La3Ni7Ag2 (space group R-3m, no. 166) by r2SCAN meta-GGA -> Vzz(Ag) -12.8 ×10²¹ V/m², asymmetry parameter of the electric field gradient at Ag 0.00
SrNi3Au2 (space group P6/mmm, no. 191) by r2SCAN meta-GGA -> mass per unit volume 10.7 g/cm^3
Pb(NH3)2F2 (space group C2/m, no. 12) by r²SCAN+rVV10 -> Vzz(Pb) 15.9 ×10²¹ V/m², asymmetry parameter of the electric field gradient at Pb 0.98, Vzz(N) -6.52 ×10²¹ V/m², asymmetry parameter of the electric field gradient at N 0.20, magnitude of the N quadrupole coupling constant 3.22 MHz, highest nuclear quadrupole resonance frequency of nitrogen 2.58 MHz
Y4ScMg (space group P4/mmm, no. 123) by r2SCAN meta-GGA -> L* 76, CIE a* 2, CIE 1976 b* coordinate -3, chroma (C*ab) 3
KLiCoCl4 (space group P21/m) by r²SCAN+U+rVV10 shifted to the HSE06 gap -> energy at which direct absorption first reaches 1 per micrometre 4.74 eV, calculated offset of the absorption onset above the band gap 0.16 eV, energy at which direct absorption first reaches 10 per micrometre 5.69 eV, direct-transition absorption coefficient α(589 nm) 0.00 per μm, ideal solar conversion efficiency of a 0.5 micron thick PV cell without phonon-assisted absorption 0.0 %
LaPdAlSi2 (space group I-4m2, no. 119) by r2SCAN meta-GGA -> Al 3p electron count per atom (filled states) 2.0, normalized first moment of the occupied Al 3p projected density of states about EF -4.82 eV, Si 3p electron count per atom (filled states) 2.9, normalized first moment of the occupied Si 3p projected density of states about EF -3.96 eV
MoNi (space group Cmcm, no. 63) by r2SCAN meta-GGA -> g(EF) 0.78 per eV per atom
Ga3O3(AsO4) (space group R3m) by r²SCAN shifted to the HSE06 gap -> ordinary-ray index of refraction at a wavelength of 589 nm 1.83, nc(589 nm) 1.81
MgPdSn3 (space group C2/m, no. 12) by r2SCAN meta-GGA -> worst-axis ρ0λ 30.6 ×10⁻¹⁶ Ω m²
La4SnPTe2 (space group P2/m, no. 10) by r²SCAN+rVV10 -> ε2 at 3 eV excluding the intraband (Drude) term 8.3, ε2 at 5 eV excluding the intraband (Drude) term 8.9
Na2AuTeI6 (space group P1, no. 1) by HSE06 hybrid DFT -> calculated smallest valence-to-conduction band separation at the same k-point 0.72 eV
C38H22Br2N2O6Zn (space group P-1, no. 2) by HSE06 hybrid DFT -> calculated energy gap 2.25 eV
C9H7ClN2 (space group P-1, no. 2) by r²SCAN+rVV10 shifted to the HSE06 gap -> refractive index n (λ → ∞) 1.90, optical dielectric constant 3.62, refractive index at a wavelength of 589 nm 1.98, birefringence in the long-wavelength limit 0.672, Δn at 589 nm 0.799, Abbe no. 14
CrNi6Sb (space group P4/mmm, no. 123) by r2SCAN meta-GGA -> elastic modulus c11 282 GPa, elastic modulus c12 144 GPa, elastic modulus c13 157 GPa, elastic modulus c33 263 GPa, elastic modulus c44 111 GPa, elastic modulus c66 109 GPa
C11H8Cl2CuN2O (space group P-1, no. 2) by r²SCAN+rVV10 -> saturation magnetization 0.043 T
KNpGeBr6 (space group P-31c, no. 163) by r²SCAN+U -> ⟨q_Bader⟩(K) 0.87 e, ⟨q_Bader⟩(Np) 1.99 e, ⟨q_Bader⟩(Ge) 1.03 e, ⟨q_Bader⟩(Br) -0.65 e